Computed values

Crystal	Case	Method	Remark	Result
the gas-phase reaction Ta(NtBu)(NMe2)3 + H2O → Ta(NtBu)(NMe2)2(OH) + HNMe2	-	ωB97M(2)//PBE0-D3(BJ)	not checked against measurements	enthalpy of reaction at 298 K -43.1 kJ/mol
the gas-phase reaction MoO2Br2 + cyclo[OSiH2OSiH2OSiH2] → MoO2(OSiH2OSiH2OSiH2Br)Br	second reactant: a molecular model of a siloxane ring of three Si; surface modeled: silica	PW6B95-D3(BJ)//ωB97X-D3(BJ)	not checked against measurements	ΔH_rxn at 298 K -12.5 kJ/mol
gas-phase reaction Zr(NEt2)4 + H2S → Zr(NEt2)3(SH) + HNEt2	-	PBE0-D3(BJ)	not checked against measurements	enthalpy of reaction at 298 K -60.4 kJ/mol; ΔS_rxn at 298 K and 1 bar 30 J/(mol K)
gas-phase reaction Al(hfac)(CH3)2 → Al(hfac)(CH2) + CH4	hfac: hexafluoroacetylacetonate	RPBE//PBE0-D3(BJ)	not checked against measurements; a ground state's spin is unsure	enthalpy of reaction at 298 K 211.9 kJ/mol
the gas-phase protolysis Pt(CH3)2(cod) + HCOOH → Pt(HCOO)(CH3)(cod) + CH4	cod: 1,5-cyclooctadiene	ωB97M-V//ωB97X-D3(BJ)	this method missed its lab check on transition metals' reaction enthalpies	ΔH_rxn at 298 K -67.1 kJ/mol; ΔG_rxn (100 °C, 1 bar) -56.2 kJ/mol; ΔG_rxn (200 °C, 1 bar) -52.6 kJ/mol; ΔG_rxn (300 °C, 1 bar) -48.9 kJ/mol; ΔG_rxn (400 °C, 1 bar) -45.1 kJ/mol
gas-phase reaction CH3NHCN → CH3NCN + H	-	ωB97M-V//PBE0-D3(BJ)	not checked against measurements	enthalpy of reaction at 298 K 380.7 kJ/mol
gas-phase ligand exchange Cu(P(CH3)3)(acac) + AlH3 → CuH(P(CH3)3) + AlH2(acac)	acac: acetylacetonate	PW6B95-D3(BJ)//ωB97X-D3(BJ)	not checked against measurements	ΔH_rxn at 298 K -140.0 kJ/mol
gas-phase reaction In(OEt)3 → InH(OEt)2 + MeCHO	-	PBE0-D3(BJ)	not checked against measurements	enthalpy of reaction at 298 K 76.1 kJ/mol; ΔS_rxn at 298 K and 1 bar 165 J/(mol K)
the gas-phase reaction MgMe2 + NH3 → MgMe(NH2) + CH4	-	CCSD(T)//PBE0-D3(BJ)	not checked against measurements	enthalpy of reaction at 298 K -78.1 kJ/mol
gas-phase oxidative addition of HCl to Ni(CO)3 to form NiHCl(CO)3	-	PW6B95-D3(BJ)//ωB97X-D3(BJ)	the same calculation in ωB97M-V missed its lab check on transition metals' reaction enthalpies	ΔH_rxn at 298 K 26.9 kJ/mol
the gas-phase reaction Rh(MeCp)(chd) → Rh(cyclo[CH2CHCHCHCHCH])(MeCp) + H	chd: 1,3-cyclohexadiene	PBE0-D3(BJ)	not checked against measurements	enthalpy of reaction at 298 K 335.3 kJ/mol; ΔS_rxn (298 K, 1 bar) 130 J/(mol K)
the gas-phase ligand exchange TiF4 + SiH(CH3)3 → TiHF3 + SiF(CH3)3	-	r2SCAN-D4//ωB97X-D3(BJ)	not checked against measurements	ΔH_rxn at 298 K 54.4 kJ/mol
gas-phase reaction MoOF4 + cyclo[OSiH2OSiH2] → MoO(OSiH2OSiH2F)F3	second reactant: a molecular model of a siloxane ring of two Si; surface modeled: silica	ωB97M-V//ωB97X-D3(BJ)	not checked against measurements; the new group bends back onto the metal, which a surface may not allow	ΔH_rxn at 298 K -183.6 kJ/mol; ΔG_rxn (100 °C, 1 bar) -129.3 kJ/mol; ΔG_rxn (200 °C, 1 bar) -113.9 kJ/mol; ΔG_rxn (300 °C, 1 bar) -98.7 kJ/mol; ΔG_rxn (400 °C, 1 bar) -83.5 kJ/mol
gas-phase reaction YCp3 + H2O → YCp2(OH) + CpH	-	r2SCAN-D4//PBE0-D3(BJ)	not checked against measurements	enthalpy of reaction at 298 K 19.3 kJ/mol
gas-phase reaction cyclo[CH(SiH3)CHCHCHCH] → cyclo[C(SiH2)CHCHCHCH] + H2	-	ωB97M(2)//PBE0-D3(BJ)	not checked against measurements	enthalpy of reaction at 298 K 190.1 kJ/mol
the gas-phase reaction AlH(CH3)I → AlHI + CH3	-	ωB97M(2)//PBE0-D3(BJ)	not checked against measurements	enthalpy of reaction at 298 K 345.7 kJ/mol